α-cristobalite SiO$_2$(101) terminated by 4.9 non-geminal single silanol groups per nm², reaction O-SiH(NMe2)2* + H2O → O-SiH(NMe2)(OH)* + HNMe2 (co-reactant's ligand exchange; following O-H* + SiH(NMe2)3 → O-SiH(NMe2)2* + HNMe2; the grafted Si is bonded to one O of the surface), surface supercell of 1.63 nm²
functional: ωB97M-V//r2SCAN+rVV10 with a CCSD(T) cluster correction
remark: not checked against measurements; other bonds change too
energy change on going from the separated reactants to the separated products: -0.38 eV

surface reaction BHCl$_2$_ads → BCl$_2$_ads + H_ads on single-crystal Co(0001)
functional: RPBE//rev-vdW-DF2
remark: not checked against measurements
Δ$_r$E for separately adsorbed species: 0.15 eV

bare C54 TiSi$_2$(001) surface, reaction [C4H9S]* + Ru(tmm)(CO)3 → [C4H9S]Ru(tmm)(CO)2* + CO (Ru(tmm)(CO)3 = tricarbonyl(trimethylenemethane)ruthenium) at a full inhibitor layer of butanethiol (bound by BuSH → C4H9S* + H*; 5.1 per nm²), less one molecule per cell,, supercell area of 1.57 nm²
functional: rev-vdW-DF2//r2SCAN+rVV10
remark: not checked against measurements; other bonds change too; the slab has a lower form
E(adsorbed products) − E(separated reactants): 1.37 eV
ΔE$_r$ for non-interacting reactants going to non-interacting products: 1.10 eV

SiH$_3$OC(CH$_3$)(CHC(CH$_3$)(O))* → acac* + SiH$_3$* on Ir(111), acac: acetylacetonate
functional: rev-vdW-DF2
remark: not checked against measurements; a lower, chelated state may have been missed
Δ$_r$E for separately adsorbed species: -0.54 eV

surface reaction CH$_2$CHCH_ads → CHCHCH_ads + H_ads on single-crystal Rh(211)
functional: rev-vdW-DF2
remark: not checked against measurements
Δ$_r$E for separately adsorbed species: -0.28 eV

surface reaction WOCl$_3$_ads → WOCl$_2$_ads + Cl_ads on single-crystal W(110)
functional: optB88-vdW//rev-vdW-DF2
remark: this method puts whole depositions too far uphill
Δ$_r$E for separately adsorbed species: -0.30 eV

reaction Ru(acac)* + O* → Ru(CH3C(O)CHC(CH2)O)* + OH* on Ru(10-15), acac: acetylacetonate
functional: RPBE//rev-vdW-DF2
remark: this method puts whole depositions too far uphill
Δ$_r$E for separately adsorbed species: -0.18 eV

the reaction IrCl3* + SiH3* → IrCl2* + SiH3Cl* on Si-terminated IrSi(011) (axes b < a < c)
functional: rev-vdW-DF2
remark: this method puts whole depositions too far uphill; a bond is so stretched that an adsorbate may be little more than its pieces
Δ$_r$E for separately adsorbed species: 0.68 eV

the reaction CCCCO* → CCC* + CO* on Mo(110)
functional: r2SCAN+rVV10//rev-vdW-DF2
remark: not checked against measurements
Δ$_r$E for separately adsorbed species: -0.50 eV

loss of one Br atom from adsorbed WBr5 to the surface, forming WBr4* and Br*, on Si-terminated WSi2(112) in the tetragonal phase
functional: optB88-vdW//rev-vdW-DF2
remark: this method puts whole depositions too far uphill; the surface itself rearranges
Δ$_r$E for separately adsorbed species: -0.63 eV

amorphous Si3N4 with 4.3 NH2 and 4.3 NH per nm², reaction W(CO)6 → W(CO)5* + CO, 1.16 nm² cell
functional: r2SCAN+rVV10
remark: not checked against measurements; its edge-sharing tetrahedra may be unusually reactive; one patch of a glass that a learned potential made; the slab has a lower form
E(adsorbed products) − E(separated reactants): -0.28 eV
ΔE$_r$ for non-interacting reactants going to non-interacting products: 0.05 eV
gaseous product desorption energy: 0.32 eV

surface decomposition of SiBr$_2$CH$_3$* to SiBrCH$_3$* + Br* on the Si termination of Mo$_3$Si(110)
functional: r2SCAN+rVV10//rev-vdW-DF2
remark: not checked against measurements
Δ$_r$E for separately adsorbed species: -0.04 eV